Calculated properties

[transition-state theory on optB88-vdW//r2SCAN+rVV10] clean W(110) surface, reaction [C2H3O2]* + Mo(cht)(CO)3 → [C2H3O2]Mo(cht)(CO)2* + CO (Mo(cht)(CO)3 = tricarbonyl(cycloheptatriene)molybdenum) at a full inhibitor layer of acetic acid (bound by AcOH → C2H3O2* + ½ H2; 7.4 per nm²), less one molecule per cell,, surface cell area 1.48 nm², p = 10 Pa (remark: not checked against measurements; a lower path may exist; from a constrained structure, not a true saddle; with estimated vibrations): log10(net TOF / s⁻¹) at 150 °C, without competing reactions = -22.4, log10(net TOF / s⁻¹) at 250 °C, without competing reactions = -19.1, log10(net TOF / s⁻¹) at 350 °C, without competing reactions = -16.7
[rev-vdW-DF2//r2SCAN+rVV10] bare 4H-SiC(11-20), etch step CH3F(g) → CH3 (on 1 Si) + F (on 1 Si) (CH3F breaking its C-F bond), 1.07 nm² cell (remark: not checked against measurements): adsorption energy of the unreacted molecule (negative = exothermic) = -0.66 eV
[r2SCAN+rVV10] wurtzite-type AlN(0001) capacitor with Ti-terminated TiN(111) electrodes at zero bias, abrupt monodomain MFM stack, film of 6 cation layers, rs-TiN strained to its lattice, layers numbered from tail to head of P (remark: not checked against measurements): local cation–anion polar displacement normal to the interface at cation plane 1 = 0.58 Å, local cation–anion polar displacement normal to the interface at cation plane 2 = 0.59 Å, local cation–anion polar displacement normal to the interface at cation plane 3 = 0.59 Å, local cation–anion polar displacement normal to the interface at cation plane 4 = 0.60 Å, local cation–anion polar displacement normal to the interface at cation plane 5 = 0.59 Å, local cation–anion polar displacement normal to the interface at cation plane 6 = 0.63 Å
[RPBE//rev-vdW-DF2] reaction CH* → C* + H* on Ni/Si-terminated NiSi(111) precovered with 7.8 Si per nm², slab cell with a surface area of 1.16 nm² (remark: not checked against measurements; the surface itself rearranges): Δ_rE for separately adsorbed species = 0.62 eV
[HSE06 ΔSCF on r2SCAN+rVV10 geometries] hydroxylated (-111) surface of monoclinic HfO2 with 2.3 terminal and 2.3 bridging OH groups per nm², W atom (in F5W; bonded to 5 F, and to 2 O of the surface) of the adsorbed product of the step O-H* + WF6 → O-WF5* + HF, coverage 0.76 × 10¹⁴ cm⁻² (remark: its lab check passed, but had no case like this; its calibration, in a metal, may not carry over; the product may have lower forms; less sure, as electrons probably drifted into a level that the hole pulls down; functionals disagree widely; less sure for a transition metal in a compound): W 4f7/2 core-electron binding energy (CEBE) from the adsorbate-free substrate's vacuum level on a scale anchored to one measured line = 42.32 eV
[PBE0-D3(BJ)//ωB97X-D3(BJ)] gas-phase dissociative electron attachment e⁻ + GaMe3(NMe3) → GaMe3⁻ + NMe3 (remark: not checked against measurements): E_th (thermochemical, 0 K) = 0.95 eV
[PBE0-D3(BJ)//ωB97X-D3(BJ)] gaseous Te(NHMe)2, name: bis(methylamido)tellurium (remark: not checked against measurements): vertical ionization energy = 7.99 eV, adiabatic ionization energy = 7.27 eV, adiabatic electron affinity = 0.31 eV, vertical detachment energy (VDE) of the anion = 1.52 eV
[r2SCAN+rVV10] Si(100)-(2×1), with one H on each dimer atom, etch step (*Si)2(*SiH)SiH + HCl(g) → (*Si)2SiHCl + *SiH2 (HCl breaking the Si-Si dimer bond; doped with As; As in place of a subsurface Si, two bonds from the site), 1.18 nm² cell (remark: a state is metallic, and so sensitive to the k-mesh; for very heavy doping, and the dopant's effect is uncertain by about 0.1 eV): dipole change Δμ per cell along the outward surface normal (adsorbed-product state minus starting surface) = -0.11 e Å
[RPBE] the Σ3 (110)/(114)[1-10] asymmetric tilt grain boundary in L12 Al3Sc (remark: not checked against measurements; a lower structure may exist): grain boundary energy = 0.553 J/m²
[r2SCAN] AlN, pair made of a H interstitial defect and Sc on the Al site, charge -1, Cs symmetry, atom: the defect's H, with 2 Al and 1 Sc as neighbours: highest single-atom vibrational wavenumber with all other atoms frozen = 1753 cm-1, middle principal Einstein frequency of the atom with the rest of the lattice held fixed = 1528 cm-1, lowest vibrational wavenumber from the single-atom partial Hessian (all other atoms frozen) = 1271 cm-1
[r2SCAN ΔSCF] amorphous In-Zn-O with In:Zn = 1:3, Zn atom (neighbours O at 1.89, 1.92, 2.05 and 2.32 Å; nearest metal Zn at 2.83 Å; 2.7 Å from the defect) at an O vacancy (charge +2; the missing O was bonded to 1 In and 3 Zn; nearest metals Zn at 1.9 Å, In at 2.6 Å, Zn at 2.7 Å, Zn at 2.7 Å and Zn at 3.1 Å) (remark: not checked against measurements; a learned potential made the glass; without the cell's charged background, about 0.2 eV higher per unit of positive charge): ΔE_B(Zn 2p) with respect to the pristine-film Zn average = 0.01 eV
[PBE0-D3(BJ)//ωB97X-D3(BJ)] pre-abstraction complex for TiCl4 + SiCl3 → TiCl3 + SiCl4 (gas phase), doublet spin state (remark: not checked against measurements): ΔH_298 with respect to the isolated reactants = -21.8 kJ mol⁻¹
[RPBE] a single Al adatom on Al(111) with Zn in a quarter of its top layer (remark: the same calculation in r2SCAN+rVV10 missed its lab check on metal adatoms; the added element's arrangement is assumed): adsorption energy relative to the free atom (negative = bound) = -2.462 eV
[LDA] La-substituted polar orthorhombic Hf0.5Zr0.5O2 with La on 6.25% of cation sites and 1.56% of the O sites vacant to compensate it, (001) film, biaxial strain ε = +3%, one Hf15Zr15La2O63 quasirandom cell, lowest-lying unconstrained +P to −P path found, 32 f.u. (remark: not checked against measurements): switching barrier E_b = 34.2 meV per formula unit
[PBE0-D3(BJ)//ωB97X-D3(BJ)] gaseous CBrI, name: bromoiodomethylene: singlet–triplet electronic energy gap (E_T − E_S) = 0.33 eV
[r2SCAN+rVV10] polar orthorhombic (Pca21) ZrO2 with Ge on 3.12% of the cation sites and uncompensated vacancies on 3.12% of the O sites, stress-free, one quasi-random Zr31GeO62 cell: ECN of Ge = 1.8, average bond length of Ge = 2.017 Å, ECN of Zr = 6.5, average bond length of Zr = 2.139 Å, ECN of O = 3.3, average bond length of O = 2.137 Å
[optB88-vdW//rev-vdW-DF2] Mo(CH3C(CH2)(CH3)N)((CH3)3CN)(N(CH3)2)2 adsorbed on Si-terminated Mo3Si(110) (remark: the same calculation in rev-vdW-DF2 missed its lab check): formation energy (reference phases: Mo(s), CH4(g), NH3(g), H2(g)) = 6.92 eV
[PBEsol] Rh, Re at a substitutional site (remark: this method missed its lab check): formation energy change ΔE_form for a -1.5% hydrostatic change in cell volume = 26 meV, formation energy change ΔE_form for a +1.5% hydrostatic change in cell volume = -22 meV, E_f(ε) − E_f(0) for biaxial strain ε = -2% in the (111) plane = 60 meV, E_f(ε) − E_f(0) for biaxial strain ε = +2% in the (111) plane = -38 meV, formation energy change ΔE_form (uniaxial stress ∥ [100], -1% strain) = 7 meV, formation energy change ΔE_form (uniaxial stress ∥ [100], +1% strain) = -6 meV
[B2GP-PLYP-D3(BJ)//ωB97X-D3(BJ)] gas-phase GaBr3(CO) fragmentation yielding GaBr3 and CO (remark: not checked against measurements): bond dissociation energy at 0 K = 0.30 eV
[ωB97M-V//r2SCAN+rVV10] fluorine-terminated m-HfO2(-111) with a F surface density of 18.3 nm⁻², reaction HfBr3* + F* → Hf vacancy + HfFBr3(g) at a top Hf atom (originally bonded to already come out onto the surface, 6.3 Å from its site, and has 6 F), 1.31 nm² cell of a rebuilt version of the surface (remark: not checked against measurements; the surface has many rebuilt forms, and lower ones may exist; the surface is metastable, as it has a lower form): E_des(etch product) = 3.03 eV
[B2GP-PLYP-D3(BJ)//ωB97X-D3(BJ)] gaseous HNC, name: hydrogen isocyanide: vertical ionization energy = 12.11 eV, adiabatic ionization energy = 12.03 eV
[rev-vdW-DF2] Ta(N(CH3)2)4 adsorbed on Si-terminated TaSi2(10-12): shortest adsorbate-surface Ta-Ta bond length = 2.88 Å, shortest Ta–Si bond length between adsorbate and surface = 2.91 Å, shortest N–Si bond length between adsorbate and surface = 1.89 Å, longest Ta-N bond length in the adsorbate = 2.35 Å, longest C-N bond length in the adsorbate = 1.48 Å
[HSE06] alpha-quartz SiO2, pair made of an O vacancy and As on the Si site, charge 0, spin 1/2, about C1 symmetry, nucleus: O with 2 Si at 1.62 Å, 1.62 Å from the atom with the most spin, the higher in isotropic coupling's size of 2 such: a_iso(¹⁷O) = -61.4 MHz, electron–nuclear dipolar coupling constant T for ¹⁷O (A∥ = A_iso + 2T) = -11.1 MHz, ¹⁷O quadrupole coupling constant = -4.96 MHz, electric field gradient asymmetry parameter = 0.29, integrated spin magnetization in the atom's Voronoi volume = 0.069 electrons, spin-up minus spin-down s occupation in the atom's PAW sphere = 0.007 electrons
[r2SCAN] amorphous In-Ga-Zn oxide (In:Ga:Zn = 10:1:1), In atom (bonded to 7 O; to 6 O without the defect; 3.57 Å from the defect) at interstitial H (charge -1; as a hydroxyl; nearest metals Ga at 2.4 Å, In at 2.8 Å, In at 3.0 Å, In at 3.1 Å and In at 3.1 Å) (remark: such values missed their lab check, which had only other elements; a learned potential made the glass; metals trap two of the electrons, and in HSE06 such forms are almost never as stable as charge +1; includes a lasting rearrangement of the glass; the sign means little, as η is near 1): ¹¹⁵In quadrupolar coupling constant C_Q = 152 MHz, quadrupolar asymmetry parameter η_Q = 0.95